First-principles data

Formula & Symmetry & System & Functional & Remark & Result \\
\hline
Ag4CuNiSb2 & Pmm2 & - & MACE-MPA-0 (machine-learned potential) & - & softest optical mode frequency at q = 0 (negative if unstable) 17.50 1/cm \\
HfAu2 & I4/mmm & - & revPBE & without LO-TO splitting & highest Γ-point phonon frequency 141 1/cm \\
Co4SiGe3 & Pm & - & rSCAN & - & D(E) averaged from about 0.2 eV below to about 0.2 eV above EF 0.700 states/eV per atom \\
MnSeO4 & Pnma & - & rev-vdW-DF2 & not the ground state & magnetic moment 0.83 μ_B/atom \\
ordered W0.25Mo0.75S0.5Se1.5 & Cm & -1.5% (100) biaxial strain & GFN1-xTB (tight binding) & doubtful: it relaxed to a cell whose proportions differ from the given one's by over 8% & mean atomic volume 18.7 Å^3/atom \\
Bi5SbTe9 & - & 2D sheet, in-plane εxx = εyy = -0.5% & HSEsol & - & calculated direct band gap 1.564 eV \\
InB7N8 & Amm2 & - & rev-vdW-DF2 & - & unit cell dimension a 2.596 Å; cell length b 12.82 Å; length of lattice vector c 9.373 Å; density ρ 3.222 g/cc; average nearest-neighbor distance ⟨dNN⟩ 1.482 Å; shortest N–X distance (X in the first shell) 1.349 Å \\
K4ZnP2 & R-3m & keeping the K4CdP2 lattice & PBEsol & - & softest optical mode frequency at q = 0 (negative if unstable) 55.71 1/cm \\